Simulation summary

When the (10-10) hexagonal MgRuAs surface (P-62m) (5.8 Å thick film) is calculated with rMS-RPBEl (remark: doubtful: it includes the strain energy of another functional's geometry), the surface energy is 1.43 J/m2.

When the (110) cubic HfMnIr₂ surface (Fm-3m) (6.7 Å thick film) is calculated with v2-sregTM, the calculated band gap is 0.00 eV.